- gaseous ScEt3, name: triethylscandium: ωB97X-D3(BJ) vibrational zero-point energy 5.148 eV
- gaseous NbF5(PMe3), name: pentafluoro(trimethylphosphine)niobium: ωB97X-D3(BJ) vibrational zero-point energy 3.452 eV
- gaseous Cu(nacnac)(N2)⁺, doublet, cation of: (N,N'-dimethyl-2,4-pentanediiminato)(dinitrogen)copper: ωB97X-D3(BJ) vibrational zero-point energy 5.480 eV
- gaseous Cu(acac)(thf)⁺, doublet, cation of: (acetylacetonato)(tetrahydrofuran)copper: ωB97X-D3(BJ) vibrational zero-point energy 6.371 eV